Compound, Space group, Theory, Calculated band-gap energy [eV], experiment
KSb2O4H2Te2, R-3, r²SCAN, 0.7, -
Ag2SiTe3, Imm2, HSE06, 0.0, -
Pd2Au2Zn, C2/m, r²SCAN, 0.0, -
TlCrSnBr6, P312, r2SCAN+U+rVV10, 1.2, -
La2HCl3, C2/m, HSE06, 0.6, -
CuS2O7, P-1, HSE06, 4.3, -
CuAgSO4, I-4, HSE06, 2.1, -
HfAg6F12, R-3, HSE06, 0.0, -
Sn3Ti10Sb3, P-62m, r²SCAN, 0.0, -
β-Ga2O3, C2/m, HSE06, 4.2, band gap 4.9 eV (monoclinic)
Zr2ThBa3O9, P-3m1, HSE06, 5.0, -
RhHf2Ge2, P4/mbm, r²SCAN, 0.0, -
VUF6, Fm-3m, HSE06, 2.1, -
GaFe4Ta, F-43m, HSE06, 0.0, -
C15H13F, Cc, r2SCAN+rVV10, 3.5, -
ZrSrO3, P4/mbm, HSE06, 4.8, -
Cs2SbHCl6, Cm, r2SCAN+rVV10, 3.3, -
Ca2V2O9, C2/c, HSE06, 4.1, -
LuRb6S4, P63mc, HSE06, 0.0, -
VMg5O6, C2/m, GW (G0W0@r2SCAN), 3.9, -
HfZr2Pd4As4, Pm, HSE06, 0.0, -
PtNaCsP2, Cmcm, HSE06, 1.0, -
Ge3N4, I-43d, r²SCAN, 2.4, -
LiMnC2O6, P-1, HSE06, 3.0, -
Cs6SI2Br2, C2/m, HSE06, 2.7, -
TiSnO4, Cmmm, HSE06, 3.4, -
Al3V3Ti2, Pmmm, r²SCAN, 0.0, -
Rh3SbTe, Pmc21, HSE06, 0.0, -
CaRuP2O8, C2/m, HSE06, 2.5, -
VNaRb2Br6, Fm-3m, HSE06, 2.6, -
PaOSBr, R3m, HSE06, 2.6, -
K4Zn3SnF12, Im-3m, HSE06, 4.5, -